Calculated properties

| Crystal | Symmetry | Case | Functional | Remark | Result |
|---|---|---|---|---|---|
| an O vacancy in amorphous Ga-Zn oxide (Ga:Zn = 1:5) | - | mean over sites | HISS | a learned potential made the glass; not checked against measurements | lowest single-hop barrier (charge +2, the vacancy moves) 0.86 eV |
| HCl + Si(OH)3(OSiH3) reaction yielding SiH3(OH) + SiCl(OH)3 in water | - | in pure water, 1 M undissociated molecules, continuum solvation only | LC-ωPBE-D3(BJ)/SMD//B3LYP-D4 | checked against only a few measurements | Gibbs energy of reaction at 25 °C 14.6 kJ/mol |
| SiH4 + Cl → SiH3 + HCl reaction with all species adsorbed on W(110) | - | - | RPBE//rev-vdW-DF2 | not checked against measurements | reaction energy (each species adsorbed separately) 1.82 eV |
| tetragonal ZrO2 (P42/nmc) | - | lattice-matched to the polar phase's (001) plane under -1% biaxial strain, in its own preferred orientation by energy | DFT (PBEsol) | not checked against measurements | calculated band gap 4.05 eV |
| imidazole adsorbed on diamond(100)-(2×1), with one H on each dimer atom | - | intact molecule, surface coverage 0.99 nm^-2 | r²SCAN+rVV10 | - | net Bader charge on the adsorbate 0.00 e; vacuum level shift on adsorption -0.05 eV |
| substitutional Zr on the Al site at the 180° domain wall lying in the (10-10) plane of wurtzite AlN | - | zigzag IDB*, defect charge +1 e, 1 defect/93 Å² of domain wall, wall constrained to stay flat while moving | r²SCAN+rVV10 | not checked against measurements; uncorrected for its images' field, which can attract the wall | barrier for the wall to step through the defect (easier direction) 2.844 eV; barrier for the wall to step through the defect (harder direction) 2.844 eV; highest overall climb for the wall to pass the defect (easier direction) 3.182 eV; highest overall climb for the wall to pass the defect (harder direction) 3.188 eV |
| alpha-quartz SiO2 | P3_221, trigonal | interstitial silver atom (Ag_i), charge +2, spin 1/2, about C2 symmetry, nucleus: Si with 4 O at 1.58 to 1.69 Å, 2.89 Å from the atom with the most spin, mean of 2 alike | DD-PBE0 on HSE06 geometries | - | net spin on the atom (in its Voronoi cell) -0.001 electrons |
| aqueous conversion of [Fe(C4H5NO4)(H2O)3]⁺ (octahedral, sextet, ligand bound by 1 amine N and 2 carboxyl O) to [Fe(C4H6NO4)(OH)(H2O)2]⁺ (octahedral, sextet, ligand bound by 1 amine N and 2 carboxyl O, protonated at carboxyl O) | - | balanced by liquid water; ligand, in any protonation state: L-aspartate | LC-ωPBE-D3(BJ)/SMD//B3LYP-D4 with no outer waters | not checked against measurements | standard Gibbs energy change at 25 °C 10.4 kJ/mol |